| Formula | Symmetry | Method | Remark | Formation energy [eV per atom] |
|---|---|---|---|---|
| Co3Na3TeO8 | C2/m | PBE+U | - | -1.63 |
| ScBi2FeO6 | R3 | SCAN | doubtful: it includes the strain energy of another functional's geometry | -2.00 |
| CoMo | P4/mmm | LDA | doubtful: it includes the strain energy of another functional's geometry | 0.16 |
| TaGaSr2O6 | C2/m | PBEsol | doubtful: it includes the strain energy of another functional's geometry | -2.84 |